According to HSE06, a Ge dangling bond (Ge_3≡Ge•) with added F near the Al2O3/Ge(001) interface (0.3 Å into the Ge from interface 1, the upper (001) face of Ge against Al2O3) (remark: one site in one model; includes a wider rearrangement of the stack; the site was built around H, so may be tight; a lower structure may be missing; the passivant also bonds to other atoms; not checked against measurements) has an energy gained on binding F from an interstitial site 7.1 Å deep in the Ge (positive if bound), with EF at the Ge valence-band maximum of 1.19 eV, an energy required to move the bound F to an interstitial site 7.1 Å into the Ge when the Fermi level lies at mid-gap of Ge of 1.30 eV and an Eb (relative to F_i at 7.1 Å depth in Ge, EF = EC of Ge, positive if bound) of 1.30 eV. According to HSE06, a Ge dangling bond (Ge_3≡Ge•) with added F near the SiO2/Ge(001) interface (0.7 Å into the Ge from interface 1) (remark: one site in one model; the site was built around H, so may be tight; a lower structure may be missing; not checked against measurements) has an energy gained on binding F from an interstitial site 7.1 Å deep in the Ge (positive if bound), with EF at the Ge valence-band maximum of 1.93 eV, an energy required to move the bound F to an interstitial site 7.1 Å into the Ge when the Fermi level lies at mid-gap of Ge of 1.60 eV and an Eb (relative to F_i at 7.1 Å depth in Ge, EF = EC of Ge, positive if bound) of 0.93 eV.